DFT results

[r²SCAN+rVV10] Cr2La2CSi2 [I4/mmm, tetragonal], at 6 GPa: volume = 16.8 Å³/atom